Crystal & Space group & Case & Theory & Result \\
\hline
Ag$_4$AuPdLa$_2$ & P1, #1 & 67% unlike-species pairs, P1 ordering & PBEsol & enthalpy of formation -0.37 eV/atom \\
CoMo$_5$Nb$_2$ & Pmmm, #47 & - & r²SCAN & magnetic moment 0.22 Bohr magnetons per atom \\
ScB$_4$Sb$_5$ & I$\bar{4}$, #82 & - & PET-MAD-S 1.6+D3(BJ) (machine-learned potential) & enthalpy of formation 0.38 eV/atom \\
Pd2BiTe3 & P-3m1 & - & HISS & density of states N(E) averaged over approximately E$_F$ ± 0.4 eV 0.397 states/eV per atom \\